DFT results

1. Ti3MoSi4 in Pm, neutral Ti-on-Mo antisite, 32-atom cell: OFR2 D(E) averaged from about 0.4 eV below to about 0.4 eV above E_F 0.533 states/eV per atom
2. Ti2CoGa3 in P63/mmc, (10-10) surface, 13.0 Å film: DFT-HSE06 work function φ 3.98 eV
3. BaPtSr(11-20) in P3m1, No. 156, 11.0-Å-thick slab: DFT-HSE06 (remark: doubtful: it includes the strain energy of another functional's geometry) γ_surf 0.51 J/m²
4. PdPt2Si4(10-11) in R-3m, No. 166, 9.9-Å-thick slab: GAM work function φ 4.79 eV